free-standing SLG, recoil ejection of C from the surface, θ = 0° kick along the outward normal to the uppermost atom (C, 3 C-C bonds), 3.91 nm² cell, 0 K
functional: r²SCAN molecular dynamics
remark: not checked against measurements
est. post-escape outward K.E. of C (recoil energy 21.82 eV): 1.66 eV